Computed values

crystal  symmetry  case  method  result
Mn5SiB2  I4/mcm  (102) surface  r2SCAN  work function 4.37 eV
TiP4O12  Pbcn, no. 60  -  r2SCAN  bulk modulus 24 GPa